Computed values

- NiCu3Al (R3m): OFR2 (remark: doubtful) degree of spin polarisation around EF -10.13 %
- scheelite cerium niobate: DFT (PBEsol) degree of spin polarisation around EF 76.29 %, largest atomic spin magnetic moment 0.855 μ_B
- CsCl-type VRu, substitutional Co on the vanadium site, 1 in 16: DFT (r2SCAN) degree of spin polarisation around EF 43.49 %, total spin magnetic moment of the cell 14.78 μ_B, largest atomic spin magnetic moment 2.183 μ_B
- tetragonal FeRhPd (P4/nmm, tetragonal), (110) surface plane, 3.8 Å film: HSE12 degree of spin polarisation around EF -9.36 %, largest atomic spin magnetic moment 3.699 μ_B
- trigonal nickel monoaluminide (P-3m1, trigonal), substitutional Ga on the Al site (next to 9 Al and 3 Ni), 1 in 27: DFT (PBEsol) (remark: doubtful) degree of spin polarisation around EF -23.52 %, largest atomic spin magnetic moment 0.455 μ_B
- tetragonal Fe3PtNi2 (P4/mmm, tetragonal), (110) surface plane, 3.6 Å film: DFT (r2SCAN) (remark: doubtful) degree of spin polarisation around EF -68.36 %
- monoclinic Fe2Co2Al7 (C2/m, monoclinic), (100) surface plane, 8.9 Å film: HSE03 (remark: doubtful) degree of spin polarisation around EF 9.07 %
- tetragonal CoNi2Zn (I4/mmm, tetragonal), (100) surface plane, 7.1 Å film: DFT (PBEsol) (remark: doubtful) degree of spin polarisation around EF -73.60 %
- trigonal Sr3Mn2FeO9 (P3m1, trigonal), neutral missing Mn atom (site 1 of 2), 45-atom cell: DFT (r2SCAN) degree of spin polarisation around EF -44.63 %, total spin magnetic moment of the cell 6.999 μ_B, largest atomic spin magnetic moment 2.532 μ_B
- monoclinic Fe3CoP4 (Pm, monoclinic), substitutional Ni on the Co site, 1 in 4: DFT (r2SCAN) (remark: doubtful: the average over energy may be far from the value at the Fermi level itself, and can even change the other way) degree of spin polarisation around EF 20.54 %
- Co2AlSi, (110)-oriented film, about 8 Å thick (on the ordered crystal's own axes), with In for the outermost Al: GAM (remark: doubtful) degree of spin polarisation around EF -30.86 %
- MnFeCo2Ni4 (P4/mmm), Ag substituting for Co (next to 4 Mn and 8 Ni), 1 in 8: DFT (r2SCAN) degree of spin polarisation around EF -50.22 %, largest atomic spin magnetic moment 3.594 μ_B
- L12 TiPd3, substitutional Ni on the Ti site, 1 in 8: DFT (r2SCAN) degree of spin polarisation around EF -22.53 %, total spin magnetic moment of the cell 1.498 μ_B, largest atomic spin magnetic moment 1.076 μ_B
- tetragonal GdRu4Sn6 (I-42m, tetragonal), substitutional Sb on the Sn site (site 1 of 2), 16.7% Sb: DFT (r2SCAN) degree of spin polarisation around EF -4.42 %, total spin magnetic moment of the cell 7 μ_B, largest atomic spin magnetic moment 6.812 μ_B
- monoclinic Co2Ag2Cu3 (Cm, monoclinic), substitutional Au on the Ag site (next to 4 Ag, 5 Co and 3 Cu), 1 in 10: HSE12s (remark: doubtful: the run may have ended in a false, metastable or unconverged electronic or spin state) degree of spin polarisation around EF -15.76 %, total spin magnetic moment of the cell 19.65 μ_B, largest atomic spin magnetic moment 2.056 μ_B
- TaVPd6 (P4/mmm), Ti substituting for V, 1 in 4: SOGGA (remark: doubtful: the average over energy may be far from the value at the Fermi level itself, and can even change the other way) degree of spin polarisation around EF 66.86 %
- Pt3AgCu8, (001) film, about 13 Å thick ({111} on the underlying cubic axes), with Ni for the outermost Cu: hybrid DFT (HSE06) degree of spin polarisation around EF -1.70 %
- tetragonal FeNi7 (I4/mmm, tetragonal), neutral missing Ni atom (next to 12 Ni), 32-atom cell: DFT (PBEsol) (remark: doubtful: the average over energy may be far from the value at the Fermi level itself, and can even change the other way) degree of spin polarisation around EF -58.48 %
- zeta′-Au5Sn, substitutional Co on the Sn site, 1 in 4: HSE12 degree of spin polarisation around EF 0.34 %, total spin magnetic moment of the cell 2.05 μ_B, largest atomic spin magnetic moment 2.090 μ_B
- cubic ruthenium dioxide (Pa-3, cubic), substitutional Cr on the Ru site, 1 in 8: DFT (r2SCAN) degree of spin polarisation around EF -2.09 %, largest atomic spin magnetic moment 2.409 μ_B
- RhNi4Cu4 (I4/mmm), (001) surface, 7.0 Å film: WC (remark: doubtful) degree of spin polarisation around EF -31.58 %
- Cs2KVCl6 (Fm-3m): vdW-DF-C09 degree of spin polarisation around EF 100 %, largest atomic spin magnetic moment 1.937 μ_B
- tetragonal Ti2CrRh2CoAl2 (P-4m2, tetragonal), substitutional Ru on the Rh site (site 1 of 2), 1 in 8: hybrid DFT (HSE06) (remark: doubtful: the average over energy may be far from the value at the Fermi level itself, and can even change the other way) degree of spin polarisation around EF 87.15 %
- tetragonal FeIr3 (P4/mmm, tetragonal), substitutional Y on the Ir site (site 2 of 2), 1 in 24: DFT (r2SCAN) (remark: doubtful: the result may have an error that comes from the set-up or the analysis) degree of spin polarisation around EF -3.92 %, total spin magnetic moment of the cell 0.440 μ_B
- cubic ErPd2In (Fm-3m, cubic), neutral In antisite on the Er site, 32-atom cell: DFT (PBEsol) degree of spin polarisation around EF -68.41 %, total spin magnetic moment of the cell 18.54 μ_B, largest atomic spin magnetic moment 2.603 μ_B
- cubic RhCoZnSn (F-43m, cubic), (110) surface plane, 6.4 Å film: HISS (remark: doubtful) degree of spin polarisation around EF 20.15 %
- tetragonal TiAu3Zn2 (P4/mmm, tetragonal), (110) surface plane, 8.6 Å film: r2SCAN+D3(BJ)-ATM (remark: doubtful) degree of spin polarisation around EF 7.43 %
- tetragonal GdSnO (P4/nmm, tetragonal), neutral missing Gd atom, 24-atom cell: DFT (PBEsol) degree of spin polarisation around EF -3.92 %, total spin magnetic moment of the cell 48.24 μ_B, largest atomic spin magnetic moment 6.806 μ_B
- tetragonal SrCuO2, substitutional Fe on the Cu site, 1 in 8: DFT (r2SCAN) degree of spin polarisation around EF 34.63 %, total spin magnetic moment of the cell 2.91 μ_B, largest atomic spin magnetic moment 2.924 μ_B
- CoNi2, (001)-oriented film, about 10 Å thick: DFT (PBEsol) (remark: doubtful) degree of spin polarisation around EF -73.60 %
- tetragonal Pd4Cu (I4/mmm, tetragonal), substitutional Ni on the Cu site, 1 in 5: DFT (r2SCAN) degree of spin polarisation around EF -32.77 %, total spin magnetic moment of the cell 7.285 μ_B, largest atomic spin magnetic moment 1.163 μ_B
- tetragonal spinel MnV2O4 (I41/amd, tetragonal), substitutional Co on the vanadium site, 1 in 8: DFT (r2SCAN) (remark: not the ground state) degree of spin polarisation around EF 93.80 %, total spin magnetic moment of the cell 36 μ_B, largest atomic spin magnetic moment 4.148 μ_B